Computed values

crystal, symmetry, functional, lowest zone-centre optic mode frequency (negative when imaginary) [cm⁻¹]
purple plague (AuAl2), #225, r²SCAN, 230.8
ordered In0.5Ga0.375Al0.125N, #6, MACE-MPA-0 (machine-learned potential), 66.56